{"formula": "V6Cr5Ru", "sg": "Immm", "xc": "r2SCAN meta-GGA", "V 3d PDOS at EF (states/eV/V atom)": 0.76, "Cr 3d PDOS at EF (states/eV/Cr atom)": 0.51, "Ru 4d PDOS at EF (states/eV/Ru atom)": 0.16}
{"formula": "Ca8IrAu2", "sg": "Cm", "xc": "r2SCAN meta-GGA", "Ca 3d PDOS at EF (states/eV/Ca atom)": 0.38, "Ir 5d PDOS at EF (states/eV/Ir atom)": 0.14, "Au 5d PDOS at EF (states/eV/Au atom)": 0.032}
{"formula": "Au2SiBi", "sg": "R-3m", "xc": "r2SCAN meta-GGA", "imaginary dielectric function ε2 (interband only) at 0.5 eV": 69, "imaginary dielectric function ε2 (interband only) at 0.75 eV": 48, "imaginary dielectric function ε2 (interband only) at 1 eV": 45, "imaginary dielectric function ε2 (interband only) at 1.25 eV": 43, "imaginary dielectric function ε2 (interband only) at 1.5 eV": 39, "imaginary dielectric function ε2 (interband only) at 2 eV": 25}
{"formula": "CaAg4Al8", "sg": "I4/mmm", "xc": "r2SCAN meta-GGA", "unscreened plasma energy of the conduction electrons [eV]": 4.71, "lowest volume plasmon energy Ep [eV]": 13.61, "−ε1/ε2 at 633 nm": 0.24, "solar-weighted absorptance of an optically thick sample [%]": 31, "visible light transmittance of a 10 nm film [%]": 11, "spectral width of the hyperbolic regime [eV]": 0.00}